Relaxed structures from a DFT study of interstitial Ti at the Frank partial of vacancy type in Si (Fd-3m)

They can include metastable forms and reference structures, such as a clean host or a free molecule. Learned potentials proposed many of the starting structures, and made any amorphous part.

The defect in the dipole's cell (Si616Ti, net moment 2 μB), relaxed in r2SCAN:
617
Lattice="21.269 -20.057 -2.2998 19.0102 20.057 1.6686 0 0 15.3992" pbc="T T T"
Si 29.53 -3.318 -0.662
Si 34.008 -6.027 -0.552
Si 36.237 -2.777 -0.575
Si 36.236 -0.379 -0.569
Si 31.85 -7.072 -0.54
Si 27.451 -4.504 -0.456
Si 33.99 -3.617 -0.538
Si 23 -13.392 -0.35
Si 23.023 -11.043 -0.361
Si 29.715 -10.615 -0.447
Si 25.249 -10.184 -0.395
Si 25.269 -7.833 -0.404
Si 20.733 -7.297 -0.361
Si 27.457 -6.86 -0.447
Si 20.715 -4.995 -0.364
Si 22.912 -4.231 -0.38
Si 18.587 -1.135 -0.388
Si 18.448 -17.268 -0.303
Si 20.719 -16.522 -0.323
Si 20.746 -14.173 -0.323
Si 16.229 -13.264 -0.272
Si 16.22 -10.915 -0.276
Si 18.497 -10.32 -0.318
Si 18.498 -8.008 -0.334
Si 14.015 -6.869 -0.285
Si 14.029 -4.537 -0.327
Si 16.335 -4.166 -0.348
Si 22.689 -1.957 -0.336
Si 24.782 -1.132 -0.292
Si 11.76 -9.695 -0.176
Si 24.728 1.139 -0.244
Si 26.976 1.451 -0.201
Si 11.725 -7.311 -0.15
Si 7.352 -6.048 -0.07
Si 7.385 -3.633 -0.03
Si 9.655 -2.883 -0.038
Si 0.572 0.391 0.044
Si 2.818 -0.386 0.06
Si 7.312 0.435 0.142
Si 9.546 -0.35 0.248
Si 29.67 -0.632 1.206
Si 13.175 -1.362 1.274
Si 39.707 -0.379 1.327
Si 37.466 0.404 1.322
Si 30.703 -6.333 1.378
Si 30.639 -3.898 1.377
Si 32.813 -2.808 1.388
Si 15.453 -1.138 1.424
Si 32.973 3.788 1.435
Si 32.975 6.171 1.447
Si 26.372 -13.269 1.543
Si 26.395 -10.897 1.526
Si 28.576 -9.904 1.483
Si 28.605 -7.522 1.474
Si 24.117 -7.154 1.531
Si 24.115 -4.825 1.533
Si 26.312 -3.902 1.511
Si 19.591 -1.918 1.55
Si 32.957 -0.331 1.459
Si 15.436 1.126 1.521
Si 28.555 7.392 1.51
Si 28.519 9.77 1.534
Si 21.867 -17.288 1.6
Si 24.124 -16.495 1.585
Si 17.345 -14.094 1.644
Si 24.144 -14.133 1.572
Si 19.616 -13.409 1.61
Si 19.632 -11.072 1.602
Si 21.882 -10.317 1.57
Si 21.892 -7.985 1.56
Si 15.11 -7.724 1.636
Si 17.4 -7.229 1.595
Si 17.414 -4.934 1.578
Si 19.631 -4.223 1.565
Si 12.959 -3.648 1.598
Si 26.006 -1.611 1.614
Si 21.731 -1.152 1.598
Si 17.543 1.95 1.587
Si 30.702 3.184 1.561
Si 23.957 4.182 1.641
Si 26.26 4.576 1.636
Si 26.273 6.912 1.615
Si 21.79 8.036 1.649
Si 24.08 10.978 1.623
Si 24.09 13.341 1.637
Si 12.85 -10.598 1.737
Si 15.124 -10.061 1.658
Si 27.532 0.187 1.673
Si 21.71 1.149 1.651
Si 23.859 1.909 1.722
Si 17.362 4.228 1.67
Si 12.777 4.415 1.737
Si 19.563 5.004 1.655
Si 19.55 7.311 1.671
Si 14.991 7.809 1.714
Si 15.017 10.171 1.725
Si 21.799 10.355 1.654
Si 17.246 11.044 1.693
Si 17.269 13.397 1.7
Si 19.526 14.185 1.677
Si 19.551 16.536 1.691
Si 21.827 17.288 1.678
Si 8.408 -6.985 1.84
Si 10.653 -6.359 1.801
Si 10.656 -3.942 1.846
Si 12.805 6.792 1.755
Si 10.564 10.583 1.773
Si 3.969 -3.554 1.926
Si 6.24 -2.803 1.912
Si 10.695 3.14 1.935
Si 6.232 3.653 1.943
Si 6.243 6.044 1.915
Si 8.422 7.041 1.879
Si 6.193 -0.391 2.041
Si 3.957 0.403 1.996
Si 3.996 2.795 1.958
Si 10.561 0.678 2.228
Si 31.04 0.914 2.247
Si 12.603 -0.114 3.141
Si 31.85 -7.07 3.301
Si 34.016 -6.032 3.284
Si 34.007 -3.623 3.275
Si 29.47 -3.243 3.326
Si 36.266 -2.785 3.263
Si 36.426 -0.395 3.277
Si 34.245 0.436 3.283
Si 34.084 2.865 3.334
Si 36.341 3.598 3.306
Si 29.715 -10.612 3.405
Si 27.441 -6.879 3.409
Si 27.47 -4.535 3.427
Si 16.445 -1.898 3.37
Si 14.225 1.584 3.439
Si 29.648 4.18 3.448
Si 31.894 7.085 3.388
Si 20.73 -16.521 3.534
Si 20.751 -14.173 3.531
Si 23.002 -13.394 3.503
Si 23.021 -11.047 3.492
Si 18.498 -10.319 3.533
Si 25.245 -10.193 3.458
Si 18.502 -8.005 3.518
Si 25.262 -7.847 3.451
Si 20.74 -7.291 3.491
Si 20.727 -4.986 3.486
Si 14.03 -4.535 3.525
Si 16.336 -4.165 3.503
Si 22.929 -4.222 3.469
Si 22.747 -1.94 3.52
Si 18.585 -1.134 3.466
Si 18.55 1.165 3.514
Si 27.37 3.69 3.546
Si 29.626 6.539 3.452
Si 25.18 7.775 3.544
Si 25.172 10.12 3.541
Si 27.441 10.688 3.481
Si 18.465 -17.268 3.555
Si 16.226 -13.27 3.576
Si 16.22 -10.918 3.575
Si 14.016 -6.865 3.568
Si 24.862 -1.14 3.561
Ti 29.165 -0.652 3.606
Si 24.936 1.124 3.625
Si 20.695 1.934 3.565
Si 13.977 3.867 3.636
Si 20.659 4.24 3.574
Si 16.165 4.822 3.605
Si 22.878 4.957 3.566
Si 16.159 7.149 3.629
Si 22.893 7.257 3.57
Si 18.386 7.996 3.601
Si 18.399 10.329 3.611
Si 20.654 11.097 3.584
Si 20.675 13.437 3.595
Si 16.121 14.141 3.628
Si 22.953 14.14 3.57
Si 16.137 16.506 3.633
Si 18.4 17.301 3.619
Si 11.761 -9.688 3.68
Si 11.727 -7.306 3.704
Si 27.242 1.36 3.702
Si 11.668 7.484 3.692
Si 11.702 9.872 3.692
Si 13.874 10.892 3.656
Si 13.891 13.274 3.658
Si 7.351 -6.047 3.782
Si 7.384 -3.632 3.821
Si 9.654 -2.882 3.812
Si 9.562 6.314 3.804
Si 2.82 -0.383 3.911
Si 0.576 0.392 3.896
Si 7.367 2.87 3.872
Si 9.549 3.886 3.854
Si 7.308 0.436 3.992
Si 9.542 -0.349 4.097
Si 30.994 0.737 4.746
Si 13.169 -1.361 5.122
Si 33.046 -0.378 5.144
Si 30.708 -3.976 5.188
Si 32.86 -2.846 5.197
Si 39.745 -0.381 5.204
Si 37.522 0.404 5.207
Si 28.578 -9.906 5.34
Si 28.608 -7.526 5.326
Si 30.728 -6.38 5.25
Si 15.445 -1.137 5.271
Si 30.709 3.115 5.287
Si 32.975 3.763 5.268
Si 32.971 6.156 5.294
Si 24.127 -16.494 5.439
Si 24.146 -14.133 5.426
Si 26.374 -13.269 5.396
Si 26.396 -10.897 5.379
Si 21.877 -10.322 5.422
Si 21.887 -7.992 5.414
Si 17.396 -7.235 5.446
Si 24.111 -7.163 5.384
Si 17.414 -4.938 5.428
Si 24.098 -4.837 5.394
Si 19.632 -4.225 5.414
Si 26.291 -3.931 5.361
Si 12.957 -3.647 5.448
Si 19.605 -1.919 5.394
Si 21.75 -1.153 5.441
Si 15.432 1.127 5.367
Si 17.539 1.952 5.431
Si 28.55 7.422 5.394
Si 28.515 9.791 5.405
Si 21.871 -17.289 5.457
Si 17.333 -14.108 5.494
Si 19.607 -13.418 5.461
Si 19.625 -11.08 5.454
Si 15.114 -10.076 5.508
Si 15.105 -7.734 5.487
Si 26.056 -1.64 5.48
Si 21.75 1.148 5.475
Si 23.913 1.899 5.534
Si 17.361 4.23 5.518
Si 23.967 4.177 5.482
Si 26.271 4.56 5.468
Si 19.562 5.006 5.502
Si 26.276 6.903 5.459
Si 19.549 7.313 5.52
Si 21.788 8.038 5.497
Si 21.798 10.357 5.503
Si 17.246 11.045 5.541
Si 24.079 10.98 5.473
Si 24.089 13.343 5.487
Si 17.271 13.398 5.547
Si 19.528 14.186 5.526
Si 19.555 16.537 5.538
Si 21.829 17.29 5.527
Si 12.84 -10.62 5.587
Si 12.775 4.417 5.586
Si 12.803 6.793 5.604
Si 14.99 7.809 5.563
Si 15.018 10.17 5.571
Si 10.566 10.586 5.623
Si 8.404 -6.98 5.697
Si 10.651 -6.358 5.653
Si 10.653 -3.942 5.697
Si 27.702 0.042 5.742
Si 8.422 7.043 5.731
Si 3.969 -3.552 5.777
Si 6.239 -2.802 5.764
Si 3.996 2.796 5.811
Si 10.693 3.141 5.785
Si 6.232 3.653 5.795
Si 6.243 6.045 5.767
Si 6.192 -0.39 5.893
Si 3.956 0.404 5.851
Si 10.557 0.678 6.078
Si 29.786 -0.762 6.575
Si 12.599 -0.114 6.99
Si 34.028 -6.048 7.128
Si 34.029 -3.645 7.104
Si 29.569 -3.197 7.088
Si 36.272 -2.787 7.107
Si 36.357 -0.392 7.101
Si 34.142 0.43 7.085
Si 31.868 -7.095 7.163
Si 16.442 -1.899 7.212
Si 34.061 2.848 7.176
Si 36.326 3.585 7.153
Si 29.647 4.04 7.246
Si 31.882 7.054 7.235
Si 23.025 -11.041 7.342
Si 29.717 -10.617 7.259
Si 25.253 -10.178 7.308
Si 25.278 -7.823 7.302
Si 20.728 -7.303 7.342
Si 27.467 -6.834 7.26
Si 20.713 -4.996 7.339
Si 27.493 -4.464 7.268
Si 22.913 -4.23 7.324
Si 18.582 -1.134 7.303
Si 18.561 1.166 7.346
Si 14.22 1.584 7.284
Si 29.632 6.445 7.282
Si 27.437 10.696 7.343
Si 18.447 -17.273 7.405
Si 20.718 -16.524 7.384
Si 20.745 -14.175 7.382
Si 23 -13.391 7.353
Si 16.189 -13.315 7.425
Si 16.197 -10.953 7.424
Si 18.479 -10.34 7.383
Si 18.489 -8.023 7.368
Si 14.012 -6.872 7.417
Si 14.027 -4.54 7.373
Si 16.332 -4.167 7.35
Si 22.753 -1.948 7.365
Si 24.87 -1.139 7.415
Si 20.71 1.934 7.387
Si 27.35 3.66 7.385
Si 20.66 4.24 7.418
Si 22.88 4.954 7.406
Si 22.892 7.254 7.414
Si 25.18 7.768 7.387
Si 18.385 7.997 7.45
Si 25.171 10.116 7.389
Si 20.653 11.099 7.434
Si 20.676 13.438 7.445
Si 22.952 14.142 7.42
Si 11.756 -9.702 7.528
Si 24.891 1.129 7.486
Si 13.977 3.867 7.484
Si 16.164 4.823 7.454
Si 16.159 7.15 7.478
Si 11.669 7.484 7.543
Si 11.703 9.871 7.542
Si 18.399 10.33 7.46
Si 13.876 10.889 7.503
Si 13.897 13.268 7.498
Si 16.127 14.136 7.479
Si 16.146 16.499 7.481
Si 18.408 17.299 7.47
Si 11.722 -7.316 7.552
Si 7.349 -6.044 7.636
Si 27.182 1.345 7.627
Si 7.382 -3.63 7.674
Si 9.653 -2.882 7.663
Si 7.367 2.869 7.723
Si 9.549 3.885 7.705
Si 9.563 6.314 7.655
Si 2.831 -0.385 7.774
Si 0.592 0.391 7.768
Si 7.306 0.436 7.845
Si 9.542 -0.348 7.95
Si 30.75 0.346 8.679
Si 32.976 -0.429 8.94
Si 30.725 -3.91 9.019
Si 32.902 -2.87 9.033
Si 13.171 -1.362 8.97
Si 39.705 -0.381 9.049
Si 37.461 0.398 9.045
Si 30.72 -6.345 9.074
Si 15.448 -1.137 9.116
Si 30.632 2.903 9.093
Si 32.896 3.666 9.107
Si 32.924 6.087 9.14
Si 26.372 -13.267 9.245
Si 26.397 -10.893 9.228
Si 28.578 -9.898 9.187
Si 28.611 -7.511 9.174
Si 24.113 -7.154 9.232
Si 24.105 -4.828 9.238
Si 26.297 -3.893 9.207
Si 19.587 -1.925 9.232
Si 15.433 1.128 9.207
Si 28.555 7.37 9.226
Si 28.517 9.756 9.246
Si 21.862 -17.29 9.306
Si 24.121 -16.495 9.288
Si 17.317 -14.122 9.342
Si 24.144 -14.133 9.274
Si 19.595 -13.425 9.309
Si 19.619 -11.087 9.303
Si 21.873 -10.323 9.27
Si 21.886 -7.992 9.262
Si 15.096 -7.748 9.335
Si 17.386 -7.244 9.294
Si 17.402 -4.946 9.276
Si 19.618 -4.231 9.262
Si 12.957 -3.648 9.296
Si 21.728 -1.157 9.274
Si 21.707 1.144 9.32
Si 17.54 1.952 9.264
Si 23.955 4.176 9.327
Si 26.262 4.549 9.313
Si 19.562 5.006 9.348
Si 26.271 6.891 9.301
Si 21.788 8.037 9.343
Si 24.077 10.981 9.32
Si 24.087 13.343 9.336
Si 12.829 -10.641 9.433
Si 15.102 -10.092 9.356
Si 26.057 -1.604 9.353
Si 23.856 1.901 9.383
Si 17.361 4.23 9.365
Si 12.778 4.413 9.435
Si 19.548 7.313 9.367
Si 14.992 7.808 9.413
Si 15.02 10.168 9.42
Si 21.797 10.357 9.352
Si 17.248 11.042 9.393
Si 17.274 13.395 9.399
Si 19.529 14.184 9.378
Si 19.556 16.534 9.392
Si 21.83 17.289 9.38
Si 8.407 -6.99 9.542
Si 10.65 -6.361 9.501
Si 10.654 -3.944 9.545
Si 12.807 6.788 9.452
Si 10.573 10.567 9.484
Si 3.967 -3.554 9.63
Si 6.237 -2.801 9.616
Si 27.692 0.084 9.621
Si 10.695 3.139 9.634
Si 6.233 3.652 9.647
Si 6.244 6.043 9.619
Si 8.423 7.04 9.584
Si 3.958 0.403 9.711
Si 3.998 2.795 9.664
Si 6.194 -0.391 9.75
Si 10.565 0.678 9.929
Si 29.722 -0.693 10.584
Si 12.61 -0.112 10.84
Si 29.582 -3.171 10.935
Si 36.288 -0.391 10.948
Si 34.042 0.407 10.927
Si 31.867 -7.093 10.986
Si 34.028 -6.051 10.979
Si 34.03 -3.652 10.968
Si 36.264 -2.788 10.959
Si 34.023 2.824 11.023
Si 36.296 3.57 11
Si 29.718 -10.619 11.101
Si 25.283 -7.813 11.149
Si 27.475 -6.815 11.108
Si 27.494 -4.436 11.112
Si 16.44 -1.901 11.06
Si 18.58 -1.136 11.15
Si 14.235 1.584 11.135
Si 29.625 3.956 11.076
Si 29.624 6.387 11.119
Si 31.864 7.027 11.078
Si 20.708 -16.526 11.23
Si 20.742 -14.175 11.228
Si 22.998 -13.39 11.2
Si 23.026 -11.038 11.189
Si 18.474 -10.345 11.231
Si 25.255 -10.171 11.156
Si 18.484 -8.027 11.216
Si 20.722 -7.308 11.188
Si 20.705 -5.003 11.183
Si 14.024 -4.542 11.222
Si 16.329 -4.169 11.2
Si 22.902 -4.233 11.164
Si 22.704 -1.955 11.204
Si 24.804 -1.136 11.241
Si 18.532 1.164 11.192
Si 20.672 1.935 11.229
Si 27.317 3.662 11.246
Si 25.178 7.772 11.228
Si 25.17 10.117 11.233
Si 27.441 10.679 11.184
Si 18.43 -17.273 11.252
Si 16.181 -13.32 11.274
Si 16.192 -10.958 11.273
Si 14.01 -6.875 11.264
Si 24.802 1.13 11.337
Si 13.98 3.866 11.335
Si 20.655 4.241 11.266
Si 16.167 4.822 11.305
Si 22.875 4.957 11.254
Si 16.16 7.15 11.33
Si 22.89 7.257 11.262
Si 18.387 7.995 11.302
Si 18.399 10.328 11.313
Si 20.653 11.096 11.285
Si 13.902 13.265 11.35
Si 20.674 13.435 11.298
Si 16.129 14.137 11.329
Si 22.951 14.139 11.272
Si 16.144 16.501 11.331
Si 18.404 17.298 11.321
Si 11.756 -9.705 11.373
Si 11.721 -7.319 11.399
Si 11.675 7.47 11.394
Si 11.714 9.852 11.392
Si 13.88 10.885 11.354
Si 7.351 -6.048 11.48
Si 7.385 -3.632 11.521
Si 9.655 -2.883 11.512
Si 27.074 1.364 11.455
Si 9.566 6.308 11.505
Si 2.808 -0.385 11.624
Si 0.557 0.389 11.616
Si 7.37 2.867 11.573
Si 9.553 3.881 11.555
Si 7.315 0.435 11.695
Si 9.549 -0.35 11.799
Si 30.686 0.334 12.657
Si 30.741 -3.969 12.846
Si 13.177 -1.361 12.821
Si 32.922 -0.432 12.84
Si 30.733 -6.381 12.908
Si 32.89 -2.877 12.898
Si 39.665 -0.379 12.901
Si 37.401 0.397 12.902
Si 28.579 -9.905 13.03
Si 28.611 -7.521 13.016
Si 26.275 -3.889 13.047
Si 15.455 -1.138 12.97
Si 30.605 2.892 12.984
Si 32.873 3.661 12.959
Si 32.913 6.082 12.989
Si 21.864 -17.289 13.148
Si 24.122 -16.494 13.133
Si 24.144 -14.133 13.121
Si 26.372 -13.268 13.091
Si 19.622 -11.082 13.15
Si 26.396 -10.895 13.074
Si 21.875 -10.322 13.117
Si 21.885 -7.991 13.108
Si 17.389 -7.241 13.143
Si 24.11 -7.156 13.077
Si 17.405 -4.944 13.126
Si 24.092 -4.83 13.079
Si 19.621 -4.23 13.112
Si 12.959 -3.647 13.146
Si 19.579 -1.925 13.086
Si 21.716 -1.155 13.128
Si 15.441 1.127 13.066
Si 17.549 1.95 13.13
Si 26.265 6.914 13.149
Si 28.558 7.353 13.066
Si 28.52 9.744 13.089
Si 17.323 -14.111 13.192
Si 19.6 -13.42 13.156
Si 15.107 -10.084 13.205
Si 15.099 -7.742 13.183
Si 25.96 -1.608 13.181
Si 21.648 1.145 13.168
Si 23.777 1.917 13.219
Si 17.363 4.228 13.217
Si 23.946 4.186 13.181
Si 26.25 4.584 13.16
Si 19.564 5.003 13.202
Si 19.551 7.31 13.22
Si 21.79 8.033 13.196
Si 21.799 10.353 13.203
Si 17.246 11.045 13.246
Si 24.079 10.975 13.17
Si 24.089 13.339 13.186
Si 19.525 14.185 13.23
Si 19.548 16.536 13.246
Si 21.824 17.288 13.232
Si 12.832 -10.63 13.281
Si 10.652 -6.36 13.349
Si 12.78 4.412 13.288
Si 12.808 6.787 13.308
Si 14.992 7.81 13.266
Si 15.018 10.173 13.277
Si 10.572 10.567 13.315
Si 17.268 13.399 13.254
Si 8.408 -6.988 13.387
Si 10.656 -3.944 13.394
Si 27.564 0.087 13.41
Si 8.423 7.038 13.429
Si 3.969 -3.556 13.477
Si 6.24 -2.803 13.463
Si 3.959 0.403 13.549
Si 3.998 2.794 13.51
Si 10.697 3.138 13.486
Si 6.233 3.651 13.494
Si 6.244 6.043 13.466
Si 6.195 -0.392 13.592
Si 10.566 0.676 13.779
Si 29.494 -0.925 14.305
Si 12.609 -0.115 14.691
Si 33.971 0.444 14.836
Si 16.446 -1.898 14.917
Si 34.017 2.861 14.88
Si 36.299 3.581 14.852
Si 31.872 7.041 14.929
Si 14.233 1.582 14.988
Si 29.632 3.973 14.962
Si 29.629 6.401 14.976
Si 27.442 10.684 15.024
Si 18.547 1.165 15.064
Si 20.692 1.933 15.115
Si 27.313 3.722 15.093
Si 20.657 4.239 15.123
Si 22.876 4.956 15.115
Si 22.892 7.256 15.118
Si 25.18 7.771 15.089
Si 25.172 10.117 15.088
Si 20.654 11.095 15.135
Si 20.675 13.435 15.146
Si 22.953 14.138 15.12
Si 13.981 3.864 15.187
Si 16.167 4.821 15.155
Si 16.161 7.148 15.18
Si 11.67 7.483 15.243
Si 18.388 7.994 15.152
Si 11.703 9.871 15.242
Si 18.4 10.327 15.162
Si 13.873 10.895 15.21
Si 13.888 13.279 15.215
Si 16.118 14.144 15.184
Si 16.125 16.51 15.194
Si 18.39 17.3 15.176
Si 7.369 2.868 15.421
Si 9.551 3.884 15.403
Si 9.565 6.311 15.353
